Computed values

Within LAK ΔSCF on r2SCAN geometries, a Zn atom (neighbours O at 1.85, 1.96 and 2.03 Å; H at 1.71 Å; nearest metal Zn at 2.50 Å; 1.71 Å from the defect) at an O vacancy holding two H (charge 0; as two H on metals; the missing O was bonded to 1 In and 3 Zn; nearest metals Zn at 1.9 Å, In at 2.0 Å, Zn at 2.1 Å, Zn at 2.9 Å and Zn at 3.1 Å) in amorphous InGaZnO4 of low density (4.75 g/cm³) (remark: not checked against measurements; a learned potential made the glass) is found to have a ΔEB(Zn 2p) with respect to the pristine-film Zn average of -0.54 eV.